{"formula": "Cmcm CrB(111) on I4/mmm Ba2ZrS4(001)", "xc": "r2SCAN+rVV10", "shortest interatomic distance across the interface [Å]": 1.93, "dipole potential step across the interface [eV]": 2.56}
{"formula": "orthorhombic V₃B₄(001) grown on rhombohedral NaYS₂(0001)", "xc": "r2SCAN+rVV10", "shortest interatomic distance across the interface [Å]": 2.50, "dipole potential step across the interface [eV]": 2.82}